Computed values

According to DFT-r2SCAN, Sc3Cu3Ga8 (Immm) has a colour CIELAB (L*) of 81, a colour CIELAB (a*) of -1, a colour CIELAB (b*) of 1 and a colour CIELAB (C*) of 1. According to DFT-r2SCAN, ZrAl3-type Pd3Tl (I4/mmm) has a colour CIELAB (L*) of 84, a colour CIELAB (a*) of 1, a colour CIELAB (b*) of 7 and a colour CIELAB (C*) of 7. According to DFT-r2SCAN, CaCuAuGa2 (I-4m2) has a colour CIELAB (L*) of 87, a colour CIELAB (a*) of -3, a colour CIELAB (b*) of 13 and a colour CIELAB (C*) of 13. According to DFT-r2SCAN, SrLa2 (P-3m1) has a colour CIELAB (L*) of 83, a colour CIELAB (a*) of 1, a colour CIELAB (b*) of 2 and a colour CIELAB (C*) of 2. At the DFT-r2SCAN level, TaCoCuAl (F-43m) shows a colour CIELAB (L*) of 78, a colour CIELAB (a*) of -1, a colour CIELAB (b*) of 8 and a colour CIELAB (C*) of 8. According to DFT-r2SCAN, Y2C3 (I-43d) has a colour CIELAB (L*) of 82, a colour CIELAB (a*) of -9, a colour CIELAB (b*) of 33 and a colour CIELAB (C*) of 34. At the DFT-r2SCAN level, CaMg2Rh2 (P4/mbm) shows a colour CIELAB (L*) of 77, a colour CIELAB (a*) of 3, a colour CIELAB (b*) of 1 and a colour CIELAB (C*) of 3. According to DFT-r2SCAN, CoRhP (P4/nmm) has a colour CIELAB (L*) of 75, a colour CIELAB (a*) of -2, a colour CIELAB (b*) of 1 and a colour CIELAB (C*) of 3.